iron boride Fe2B (I4/mcm, #140), nitrogen atom occupying a boron lattice site, on 1 of 8 sublattice sites by DFT-r2SCAN => density of states within about 0.4 eV of the Fermi level 0.489 states/eV per atom, spin polarisation near the Fermi level -35.17 %, net spin moment of the cell 37.54 μB, largest spin moment on one atom 2.573 μB
iron cobalt boride FeCoB (Fmmm, #69) by DFT-PBEsol => lattice constant a 4.130 Å, lattice constant b 6.944 Å, lattice constant c 7.128 Å
rock-salt LuN(110) slab, d_slab = 10.1 Å by HSE06+D3(BJ) => calculated band gap 1.56 eV [measured: bulk LuN (rock-salt, Fm-3m): band gap = 1.55 eV]
Ni3S2, (10-11) film, about 12 Å thick, with Al for the outermost Ni by DFT-PBE => work function 5.15 eV
MgPbSSe (R3m) by DFT-PBEsol => formation energy -0.91 eV per atom
ilmenite-type MgGeO3 by DFT-PBEsol => formation energy -2.27 eV per atom [measured: MgGeO3 (phase not stated): formation enthalpy = -1208.3 kJ/mol (298 K)]
hexagonal PtPb by DFT-PBE => density of states within about 0.4 eV of the Fermi level 0.454 states/eV per atom
tetragonal WSi2 (I4/mmm) by SCAN (remark: doubtful: it includes the strain energy of another functional's geometry) => formation energy -0.26 eV per atom [measured: formation enthalpy = -94.1 kJ/mol (298 K)]
tantalum vanadium carbide TaVC (P3m1, #156), (11-20) surface, d_slab = 6.0 Å by DFT-PBEsol => surface energy 3.72 J/m²
SnHfSiO6 (P2, #3) by DFT-PBEsol => calculated band gap 3.30 eV
intermetallic Au2Cu (P-3m1, #164), neutral interstitial hydrogen, supercell of 27 atoms, under gold-rich conditions by PET-OMAD-S (machine-learned potential) => formation energy 0.36 eV
β-GaN, neutral nitrogen monovacancy, 32-site supercell by DFT-PBE (remark: doubtful) => net spin moment of the cell 0.406 μB, largest spin moment on one atom 0.010 μB